Simulation summary

Li2O3Si in Cmc21 by PBE0@PBE → calculated band gap 7.97 eV
α-CuH4O4P2, Si dopant on a P site, x_Si = 25% by PBEsol+U+SOC → calculated largest energy gap near the Fermi level 2.845 eV, calculated electronic gap between occupied and empty levels 0.247 eV
SrIrZn2 in R-3m by DFT (r2SCAN) → density of electronic states g(E) within roughly 0.2 eV on either side of the Fermi level 0.542 states/eV per atom, mean Fermi velocity ⟨vF⟩ 4.421 10⁵ m/s
NaO4U in R-3m, neutral U vacancy, 24-atom supercell, elemental reference states by DFT (PBEsol) (remark: doubtful) → formation energy 17.12 eV